| Compound | Symmetry | System | Theory | Remark | Magnetic moment [μB/atom] | expt. |
|---|---|---|---|---|---|---|
| Fe2P2N3Br3 | P1, No. 1 | - | r2SCAN | - | 0.00 | - |
| Zr2OsCo | R-3m, No. 166 | +1.5% equibiaxial strain in (110) | HISS | not the ground state | 0.00 | - |
| CrVO4 | Cmmm | - | BLYP | doubtful | 0.50 | - |
| Cu2MoCl6 | R-3, No. 148 | - | r²SCAN+D3(BJ) | - | 0.22 | - |
| MnNi3Ga2 | P-3m1, No. 164 | spin spiral, turn angle 120° | PBEsol | - | 0.00 | - |
| perovskite potassium trifluoronickelate | - | - | WC | - | 0.00 | - |
| V2MoSe2Te4 | P3m1 | on the lattice of Nb2MoSe2Te4 | rev-vdW-DF2 | - | 0.19 | - |
| Pd2Co3Pt2Ni | I-4m2 | - | r²SCAN+rVV10 | - | 1.09 | - |
| potassium pentafluoromanganate(III) | P4/mmm, No. 123 | - | r²SCANh | not the ground state | 0.50 | - |
| Ru4Co2PdNi | Amm2, No. 38 | - | AM05 | - | 0.43 | - |
| W2VS5Te | P3m1, No. 156 | - | r²SCAN+D3(BJ) | - | 0.10 | - |
| MoCoPt2 | P4/mmm, No. 123 | - | LDA | - | 0.16 | - |
| Cu2Sb-type manganese aluminum germanide | P4/nmm, No. 129 | -1.5% equibiaxial strain in (001) | HSE06 | - | 0.99 | unstrained MnAlGe (Cu2Sb type, P4/nmm): saturation moment per atom = 0.567 μB (spontaneous moment) |
| Na2PbMnP2O8 | P-3m1, No. 164 | - | revTPSS | - | 0.36 | - |
| Fe4MnRuPt4Ni2 | P4mm, No. 99 | - | PBEsol | - | 1.41 | - |
| CrFe2Ni9 | P4/mmm, No. 123 | - | PBEsol | - | 0.97 | - |
| MoCo5Pt6 | Immm, No. 71 | - | r2SCAN | doubtful | 0.85 | - |
| VFeCo6 | P-6m2, No. 187 | - | r²SCAN-L | doubtful | 1.05 | - |
| Cr4Zn2CAs | P-3m1, No. 164 | - | PBEsol+SOC | - | 0.09 | - |
| MoBr3 | Pm-3m | - | HSEsol | not the ground state; doubtful: the result may owe much to the strain of another method's geometry | 0.75 | - |
| ferric iodide | R-3, No. 148 | - | r²SCAN+rVV10 | - | 1.25 | - |
| NbCo4Al3 | I4/mmm, No. 139 | +1% equibiaxial strain in (001) | PBEsol | - | 0.26 | - |
| Na2MnSnS4 | I-4 | - | DD-PBE0 | - | 0.00 | - |
| NiAlCl6 | C2/m, No. 12 | +3% equibiaxial strain in (100) | LDA | - | 0.12 | - |
| Co3Pt | P-6m2 | - | LDA | - | 1.29 | - |
| dicesium plutonyl tetrachloride | C2/m, No. 12 | - | r2SCAN | - | 0.22 | - |
| cobalt metaborate | C2/c, No. 15 | ↑↓↑↓ spin order | r2SCAN | - | 0.00 | - |
| Ni3PtAg5 | Imm2, No. 44 | magnetic ordering: ferromagnetic | optB86b-vdW | - | 0.12 | - |
| MgCr3VSe8 | R3m, No. 160 | - | HSE06 | - | 0.69 | - |
| Rh3Ni2Cu | P3m1, No. 156 | - | PBEsol | - | 0.36 | - |
| CrPt5P | P4/mmm, No. 123 | - | r2SCAN | - | 0.48 | - |
| TiMoFe2As4 | Pm, No. 6 | in the CrMoFe2As4 lattice | PBEsol | - | 0.34 | - |